First-principles data

rhombohedral Sc₄InAl₂N₇ [#160]
functional: PET-OMat-S (machine-learned potential)
lowest ω_opt(Γ) (< 0 if imaginary): 79.62 cm^-1